{"formula": "C1 Nb2 Si1", "sg": "No. 59", "case": "under 4 GPa", "xc": "PBE", "theoretical band gap [eV]": 0.0}
{"formula": "Ge4 Si3 Sn1", "sg": "No. 8", "xc": "r2SCAN", "remark": "doubtful: the gap is so narrow that the bands may be crossed or inverted", "theoretical smallest direct gap [eV]": 0.056}
{"formula": "Al1 B1 Ga1 Sb3", "sg": "No. 20", "xc": "MACE-MPA-0 (machine-learned potential)", "formation energy [eV/atom]": 0.1}
{"formula": "As2 Mg1 Sn1", "sg": "No. 160", "xc": "PBEsol", "volume [Å³/atom]": 28}